Computed values

1. Co₈GaNiW₂ (P3m1, no. 156): MACE-MPA-0 (machine-learned potential) bulk elastic modulus 212 GPa
2. AlGeMn₂Pt₂Ti₂ (P-4m2, no. 115): PET-OMat-S (machine-learned potential) bulk elastic modulus 176 GPa